One O atom captured by the Ti monovacancy in TiC (Fm-3m, #225) (O environment: 5 Ti + 2 C, off-lattice host C) was studied in r2SCAN+rVV10 on rescaled r2SCAN geometries (remark: not checked against measurements; the lone vacancy reconstructs, with host C displaced off the lattice sites), where its ZPE-uncorrected E_bind(O_i–vacancy) with attraction taken as positive equals 4.10 eV and its O–vacancy binding energy (relative to interstitial O, positive for attraction, with r2SCAN ZPE correction) equals 4.10 eV.
One O atom captured by the Ta monovacancy in TaSi2 (P6_222, #180) (O at a site neighboring 3 Si) was studied in RPBE on rescaled r2SCAN geometries (remark: not checked against measurements), where its ZPE-uncorrected E_bind(O_i–vacancy) with attraction taken as positive equals 1.75 eV and its O–vacancy binding energy (relative to interstitial O, positive for attraction, with r2SCAN ZPE correction) equals 1.75 eV.
Within DFT (r2SCAN), one O atom captured by the Ti monovacancy in Ti2AlN (P6_3/mmc, #194) (oxygen with 3 Al and 1 Ti in its coordination shell) (remark: not checked against measurements) is found to have a ZPE-uncorrected E_bind(O_i–vacancy) with attraction taken as positive of 0.20 eV and a vacancy trapping energy of interstitial oxygen with zero-point correction (positive when trapping is favorable) of 0.19 eV.